HSE06 hybrid DFT run on SrNi4O8 (R-3m) finished: computed widest DOS gap near the Fermi level EF = 1.387 eV, computed energy gap between occupied and unoccupied states = 1.387 eV, maximum site-projected spin moment = 1.689 Bohr magnetons
SevenNet-l3i5 (machine-learned potential) run on Rh5Sn (Cmmm) finished: compression modulus = 222 GPa
GGA-PBEsol run on RbSrSb (P4/nmm) finished: modulus of rigidity (Hill average) = 7.20 GPa, aggregate Young's modulus Y (VRH) = 18.84 GPa, c11 = 30.99 GPa, c12 = 3.64 GPa, c13 = 12.78 GPa
TM run on ordered Sn0.1Ge0.1Si0.8 (P1), point defect Ge_Si[0] (site 6 of 8), 30-site supercell, all Δμ = 0 relative to the elemental phases (remark: doubtful: it includes the strain energy of another functional's geometry) finished: defect formation energy = 0.0 eV
OFR2 run on Ag2La4HgSn (Pmmm) finished: heat of formation = -0.5 eV atom⁻¹
MGGAC run on PtPdTeSe3 (Pc), (010) slab, d_slab = 6.0 Å finished: density of states within about 0.2 eV of the Fermi energy = 0.376 states/eV per atom
GGA-PBEsol run on La5AgZn4 (P4/mmm) finished: volume = 25 Å^3/atom
optB88-vdW run on KSnFBr2 (P21/m), point defect F_i[0], 30-site supercell, all Δμ = 0 relative to the elemental phases (remark: doubtful: it includes the strain energy of another functional's geometry) finished: defect formation energy = -1.4 eV